Calculated properties

With DFT-PBEsol, we obtain for CaAgGaSb2 (space group P3m1) (+1% biaxial strain in the (0001) plane) an out-of-plane strain normal to (0001) of -0.935 %. With PBE+U, we obtain for Na₄Ag₂Fe₃O₆ (space group C2/c) a net magnetization of 0.00 μ_B/atom.